DFT results

Task: estimate the r²SCAN result for Ti3VRu2Si4 (Amm2) (+3% uniaxial strain along [010]).
Answer: net spin moment 0.12 Bohr magnetons per atom

Q: What does r²SCAN give for Ti5Cr (Cmmm)?
A: The calculated E$_{gap}$ is 0.00 eV.

Q: What does r²SCAN give for Sn$_7$Ir$_2$Ca (I4/mmm, #139)?
A: The bulk modulus is 82 GPa.

Q: What does r²SCAN give for TiS$_5$ (Cmcm, #63) (remark: doubtful: it includes the strain energy of another functional's geometry)?
A: The formation energy is -0.66 eV per atom.

Q: What does HSE give for Hg4PbSe2Te3 (R3m) (remark: doubtful: it includes the strain energy of another functional's geometry)?
A: The formation energy is -0.29 eV per atom.

Q: What does r²SCAN give for tetragonal NbTiO₄ (#119) (cell parameters taken from HfNbO₄) (remark: doubtful: the cells may be in different spin or electronic states, so their differences needn't come from the stated change)?
A: The N(E) within ~0.2 eV of E$_F$ is 0.375 states/eV per atom.

Task: estimate the PET-OMAD-S (machine-learned potential) result for Zn$_3$CaSe$_3$Te (R3m, #160) (remark: doubtful: the cell is unstable against strain in DFT).
Answer: C$_{11}$ 66.76 GPa, C$_{12}$ 41.61 GPa, C$_{13}$ 30.67 GPa, C$_{33}$ 97.21 GPa and C$_{44}$ -42.56 GPa

Q: What does GGA-PBEsol give for Co4Ni3Pt (P2/m)?
A: The N(E) within ~0.2 eV of E$_F$ is 1.130 states/eV per atom, the spin polarization P close to the Fermi level is -68.48 % and the highest spin moment of any atom is 1.752 μ_B.

Q: What does r²SCAN give for Al$_2$InVBa$_2$S$_8$ (P-42m, #111) (fixed Sr$_2$VInAl$_2$S$_8$ cell)?
A: The C$_{44}$ is 12.37 GPa, the highest spin moment of any atom is 1.774 μ_B, the ν$_{VRH}$ is 0.325, the polycrystalline longitudinal sound velocity is 4.565 km s⁻¹, the S-wave velocity of the polycrystalline material is 2.323 km s⁻¹ and the θ$_D$ from elastic constants is 265.5 K.

Task: estimate the PET-MAD-S 1.6 (machine-learned potential) result for SnAl$_5$Ru$_6$ (Cmmm, #65).
Answer: G$_{VRH}$ 106.1 GPa, isotropic Young's modulus in the Voigt–Reuss–Hill (VRH) scheme 270.1 GPa, ν$_{VRH}$ 0.273, polycrystalline longitudinal sound velocity 6.274 km s⁻¹, S-wave velocity of the polycrystalline material 3.507 km s⁻¹ and θ$_D$ from elastic constants 484.6 K

Q: What does DD-RSH-CAM give for YVO4 (I41/amd)?
A: The calculated E$_{gap}$ is 6.10 eV.
When it is measured, the band gap is 3.7 eV (host lattice of activated phosphor).

Q: What does mBJ give for C$_3$H$_9$ClSn (P2$_1$/m, #11) (at 1 GPa) (remark: doubtful)?
A: The reciprocal of the direction-averaged inverse hole effective mass is 4.292 m₀.